HSE06 with spin–orbit coupling run on Ag2Ga2GeO6 in C2/m, electrons finished: S at carrier concentration 1e+18 cm⁻³ and T = 600 K = -469 μV/K, S at carrier concentration 1e+19 cm⁻³ and T = 600 K = -274 μV/K, S at carrier concentration 1e+20 cm⁻³ and T = 600 K = -107 μV/K
r²SCAN with spin–orbit coupling run on tetragonal Cu2InGaTe4 in I-42m, holes (remark: The undoped crystal's own electrons and holes change the coefficient by 10 μV/K or more up to 10¹⁸ per cm³ at 300 K, up to 10¹⁹ at 600 K and up to 10²⁰ at 900 K, and the second set's often at heavier doping and lower temperature too. Those values, of which some even have their sign reversed, hang on the gap, and on giving electrons and holes the same relaxation time. r2SCAN usually makes a gap too narrow. HSE06 gives these bands a gap of 0.62 eV) finished: S at carrier concentration 1e+18 cm⁻³ and T = 600 K = -82 μV/K, S at carrier concentration 1e+19 cm⁻³ and T = 600 K = 106 μV/K, S at carrier concentration 1e+20 cm⁻³ and T = 600 K = 161 μV/K, S at carrier concentration 1e+21 cm⁻³ and T = 600 K = 67 μV/K
r²SCAN with spin–orbit coupling run on tetragonal Cu2MgSnSe4 in I-42m, holes (remark: The undoped crystal's own electrons and holes change the coefficient by 10 μV/K or more up to 10¹⁸ per cm³ at 300 K, up to 10¹⁹ at 600 K and up to 10²⁰ at 900 K, and the second set's often at heavier doping and lower temperature too. Those values, of which some even have their sign reversed, hang on the gap, and on giving electrons and holes the same relaxation time. r2SCAN usually makes a gap too narrow. HSE06 gives these bands a gap of 0.91 eV) finished: S at carrier concentration 1e+18 cm⁻³ and T = 600 K = -94 μV/K, S at carrier concentration 1e+19 cm⁻³ and T = 600 K = 248 μV/K, S at carrier concentration 1e+20 cm⁻³ and T = 600 K = 286 μV/K, S at carrier concentration 1e+21 cm⁻³ and T = 600 K = 130 μV/K
HSE06 with spin–orbit coupling run on orthorhombic SrMgSn in Pnma, holes finished: S at carrier concentration 1e+18 cm⁻³ and T = 600 K = -41 μV/K, S at carrier concentration 1e+19 cm⁻³ and T = 600 K = -21 μV/K, S at carrier concentration 1e+20 cm⁻³ and T = 600 K = 80 μV/K, S at carrier concentration 1e+21 cm⁻³ and T = 600 K = 43 μV/K
r²SCAN with spin–orbit coupling run on triclinic Ba4ZrN4 in P-1, n-type conduction finished: S at carrier concentration 1e+18 cm⁻³ and T = 600 K = -598 μV/K, S at carrier concentration 1e+19 cm⁻³ and T = 600 K = -401 μV/K, S at carrier concentration 1e+20 cm⁻³ and T = 600 K = -211 μV/K, S at carrier concentration 1e+21 cm⁻³ and T = 600 K = -69 μV/K
HSE06 with spin–orbit coupling run on orthorhombic PdPS in Pbcn, holes finished: S at carrier concentration 1e+18 cm⁻³ and T = 600 K = 779 μV/K, S at carrier concentration 1e+19 cm⁻³ and T = 600 K = 581 μV/K, S at carrier concentration 1e+20 cm⁻³ and T = 600 K = 382 μV/K, S at carrier concentration 1e+21 cm⁻³ and T = 600 K = 181 μV/K
r²SCAN with spin–orbit coupling run on SrSiO3 in P-1, holes finished: S at carrier concentration 1e+18 cm⁻³ and T = 600 K = 725 μV/K, S at carrier concentration 1e+19 cm⁻³ and T = 600 K = 527 μV/K, S at carrier concentration 1e+20 cm⁻³ and T = 600 K = 327 μV/K, S at carrier concentration 1e+21 cm⁻³ and T = 600 K = 119 μV/K
HSE06 with spin–orbit coupling run on monoclinic Ta2O5 in Cm, holes finished: S at carrier concentration 1e+18 cm⁻³ and T = 600 K = 791 μV/K, S at carrier concentration 1e+19 cm⁻³ and T = 600 K = 593 μV/K, S at carrier concentration 1e+20 cm⁻³ and T = 600 K = 395 μV/K, S at carrier concentration 1e+21 cm⁻³ and T = 600 K = 203 μV/K
HSE06 with spin–orbit coupling run on monoclinic Sb2S3 in C2/m, n-type conduction finished: S at carrier concentration 1e+18 cm⁻³ and T = 600 K = -578 μV/K, S at carrier concentration 1e+19 cm⁻³ and T = 600 K = -381 μV/K, S at carrier concentration 1e+20 cm⁻³ and T = 600 K = -192 μV/K, S at carrier concentration 1e+21 cm⁻³ and T = 600 K = -38 μV/K
r²SCAN with spin–orbit coupling run on orthorhombic BaIn2Te4 in Cccm, holes (remark: The undoped crystal's own electrons and holes change the coefficient by 10 μV/K or more up to 10¹⁸ per cm³ at 900 K, and the second set's often at heavier doping and lower temperature too. Those values hang on the gap, and on giving electrons and holes the same relaxation time. r2SCAN usually makes a gap too narrow. HSE06 gives these bands a gap of 1.40 eV) finished: S at carrier concentration 1e+18 cm⁻³ and T = 600 K = 639 μV/K, S at carrier concentration 1e+19 cm⁻³ and T = 600 K = 441 μV/K, S at carrier concentration 1e+20 cm⁻³ and T = 600 K = 247 μV/K, S at carrier concentration 1e+21 cm⁻³ and T = 600 K = 83 μV/K
r²SCAN with spin–orbit coupling run on monoclinic ZnAl4O7 in C2/c, n-type conduction finished: S at carrier concentration 1e+18 cm⁻³ and T = 600 K = -470 μV/K, S at carrier concentration 1e+19 cm⁻³ and T = 600 K = -276 μV/K, S at carrier concentration 1e+20 cm⁻³ and T = 600 K = -108 μV/K
HSE06 with spin–orbit coupling run on monoclinic Cd(OH)2, holes finished: S at carrier concentration 1e+18 cm⁻³ and T = 600 K = 850 μV/K, S at carrier concentration 1e+19 cm⁻³ and T = 600 K = 651 μV/K, S at carrier concentration 1e+20 cm⁻³ and T = 600 K = 453 μV/K, S at carrier concentration 1e+21 cm⁻³ and T = 600 K = 258 μV/K
r²SCAN with spin–orbit coupling run on tetragonal BaSr2Hf2O7 in I4/mmm, holes finished: S at carrier concentration 1e+18 cm⁻³ and T = 600 K = 761 μV/K, S at carrier concentration 1e+19 cm⁻³ and T = 600 K = 563 μV/K, S at carrier concentration 1e+20 cm⁻³ and T = 600 K = 367 μV/K, S at carrier concentration 1e+21 cm⁻³ and T = 600 K = 192 μV/K
HSE06 hybrid DFT run on hexagonal PrPdP in P6_3/mmc, n-type conduction finished: S at carrier concentration 1e+18 cm⁻³ and T = 600 K = -15 μV/K, S at carrier concentration 1e+19 cm⁻³ and T = 600 K = -15 μV/K, S at carrier concentration 1e+20 cm⁻³ and T = 600 K = -15 μV/K, S at carrier concentration 1e+21 cm⁻³ and T = 600 K = -21 μV/K
r²SCAN with spin–orbit coupling run on SrCaAgBi in F-43m, electrons (remark: The undoped crystal's own electrons and holes change the coefficient by 10 μV/K or more up to 10¹⁹ per cm³ at 300 K, up to 10²⁰ at 600 K and up to 10²⁰ at 900 K, and the second set's often at heavier doping and lower temperature too. Those values hang on the gap, and on giving electrons and holes the same relaxation time. r2SCAN usually makes a gap too narrow. HSE06 gives these bands a gap of 0.05 eV) finished: S at carrier concentration 1e+18 cm⁻³ and T = 600 K = -51 μV/K, S at carrier concentration 1e+19 cm⁻³ and T = 600 K = -70 μV/K, S at carrier concentration 1e+20 cm⁻³ and T = 600 K = -176 μV/K, S at carrier concentration 1e+21 cm⁻³ and T = 600 K = -106 μV/K
HSE06 with spin–orbit coupling run on trigonal BaV2O6 in P-31m, n-type conduction finished: S at carrier concentration 1e+18 cm⁻³ and T = 600 K = -745 μV/K, S at carrier concentration 1e+19 cm⁻³ and T = 600 K = -547 μV/K, S at carrier concentration 1e+20 cm⁻³ and T = 600 K = -348 μV/K, S at carrier concentration 1e+21 cm⁻³ and T = 600 K = -152 μV/K